Calculated properties

## the aqueous cleavage of the Si-N bond of Si(OH)3-NHSiH3 (a cluster model of silicon nitride) by HF2⁻, 6 further explicit waters, etchant at 1 mol/L, an alternative to the lowest path found, associative path
PBE0-D3(BJ)/SMD//B3LYP-D4 results
remark: this method missed its lab check; ωB97M-V's Si-N barriers are far below those from measured etch rates
Gibbs free energy barrier at 25 °C (largest rise from the reactants or any preceding minimum): 56.3 kJ mol⁻¹

## the aqueous cleavage of the Y-O bond of YCl2(H2O)-OY(OH)2(H2O) (a cluster model of Y2O3) by water, 3 further explicit waters, in pure water, hydrolysis
PBE0-D3(BJ)/SMD//B3LYP-D4 results
remark: this method missed its lab check; the metal has fewer neighbors than in many solids, so may react far more easily than its film; the metal may hold too few waters; ωB97M-V's barriers on metals are below measured ones; forms with a further bridge, which can be much lower, were left out
Gibbs free energy barrier at 25 °C (largest rise from the reactants or any preceding minimum): 47.2 kJ mol⁻¹
log10 of the reaction rate per bond in 1/s from the Eyring equation for pure water at 25 °C: 4.5

## Ge–O bond cleavage in Ge(OH)₃-OSiH₃ (a cluster model of SiGe oxide) by H₃PO₄ in aqueous solution, 1 M etchant, no further explicit water, associative pathway, an alternative to the lowest one found
ωB97M-V/C-PCM//B3LYP-D4 results
remark: this method missed its lab check
Gibbs free energy barrier at 25 °C (largest rise from the reactants or any preceding minimum): 41.0 kJ mol⁻¹

## aqueous-phase reaction of OH⁻ and N(CH₃)₄⁺ with the silicon cluster model SiHF₂-SiH₃ that breaks the Si–Si bond, 3 more waters included explicitly, 1 mol dm⁻³ etchant with its components already associated, proceeds associatively, not by the lowest path found
PBE0-D3(BJ)/SMD//B3LYP-D4 results
remark: this method missed its lab check; rough, as a constrained structure stands in for a saddle
Gibbs free energy barrier at 25 °C (largest rise from the reactants or any preceding minimum): 51.7 kJ mol⁻¹

## Si–Si bond oxidation in SiH(SiH₃)₂-SiH₃ (Si cluster model) by aqueous HO₂⁻, microsolvated by 2 additional H2O, etchant at 1 M, multistep oxidative route, not the lowest identified
r2SCAN-D4/SMD//B3LYP-D4 results
remark: this method missed its lab check
Gibbs free energy barrier at 25 °C (largest rise from the reactants or any preceding minimum): 34.2 kJ mol⁻¹

## aqueous-phase reaction of HF with Si(OH)₃-SiH₂F (Si cluster model) that breaks the Si-Si bond, plus 3 explicit H2O, etchant conc. 1 M, proceeding associatively
LC-ωPBE-D3(BJ)/SMD//B3LYP-D4 results
remark: this method missed its lab check
Gibbs free energy barrier at 25 °C (largest rise from the reactants or any preceding minimum): 96.1 kJ mol⁻¹
decadic logarithm of the Eyring–Polanyi rate per bond in s⁻¹ at 25 °C with etchant at 1 mol dm⁻³: -4.0

## the aqueous cleavage of the Si-Si bond of SiH2-SiH2 in the ring SiH2(SiH2)5 (a cluster model of amorphous silicon) by HF, 3 further explicit waters, etchant at 1 mol/L, associative path
r2SCAN-D4/SMD//B3LYP-D4 results
remark: this method missed its lab check
Gibbs free energy barrier at 25 °C (largest rise from the reactants or any preceding minimum): 100.5 kJ mol⁻¹
decadic logarithm of the Eyring–Polanyi rate per bond in s⁻¹ at 25 °C with etchant at 1 mol dm⁻³: -4.8

## the aqueous oxidation of the Si-Si bond of SiH(SiH3)F-SiH3 (a cluster model of silicon) by H2O2 with HF, 3 further explicit waters, etchant at 1 mol/L, its parts already together, multistep oxidation
LC-ωPBE-D3(BJ)/SMD//B3LYP-D4 results
remark: this method missed its lab check
Gibbs free energy barrier at 25 °C (largest rise from the reactants or any preceding minimum): 97.8 kJ mol⁻¹
log10 of the pseudo-first-order Eyring rate constant per bond in s⁻¹ at 25 °C and 1 mol/L preassociated etchant: -4.3